First-principles data

We ran hybrid DFT (HSE06) on a neutral Zr-on-Hf antisite in HfZrAs2S2 in C2 (30-atom cell, from the pure elements) (remark: doubtful: it includes the strain energy of another functional's geometry) and found that its formation energy is -0.22 eV.
When a neutral Mg vacancy in ordered MgGa$_{1.5}$Al$_{0.5}$O$_{4}$ in C2/m (28-atom host supercell, chemical potentials taken from the elemental phases) is calculated with DFT (LDA) (remark: doubtful: it includes the strain energy of another functional's geometry), the formation energy is 8.98 eV.